DFT results

According to PBEsol on r²SCAN+rVV10 geometries, a slab model of the tetragonal Hf0.5Zr0.5O2 (001) surface (P42/nmc, free-standing, 6 cation layers) (planes indexed in a 3.6 × 3.6 × 5.2 Å lattice, alternating hafnium and zirconium planes, 2 F replacing oxygen at each of 2 site(s) per 26 Å² per face) (remark: not checked against measurements) has a relative energy of the parent bulk polymorph, referenced to bulk monoclinic P21/c of 106.7 meV per cation. According to r²SCAN+rVV10, a free-standing ZrO2 slab (parent phase: polar orthorhombic Pca21, orientation: (111), cation layers: 5) (polar axis ∥ c, 1×2 cell (92 Å²), F⁻ added on the (+) face and O→F substitution on the (−) face, 3 each per cell) (remark: not checked against measurements) has a relative energy of the parent bulk polymorph, referenced to bulk monoclinic P21/c of 34.8 meV per cation, a vacuum level offset ΔE_vac (positive polar face minus negative polar face) of 0.38 eV and an ionization energy shift with respect to the bare film (referenced to the bulk band edge, average of both faces) of -0.53 eV. According to r²SCAN+rVV10, a slab model of the tetragonal HfO2 (112) surface (P42/nmc, free-standing, 8 cation layers) (indexing cell: 3.6 × 3.6 × 5.2 Å, surface substitution: O → 2 F, count on each face: 3 per 36 Å² cell) (remark: not checked against measurements) has a relative energy of the parent bulk polymorph, referenced to bulk monoclinic P21/c of 127.8 meV per cation.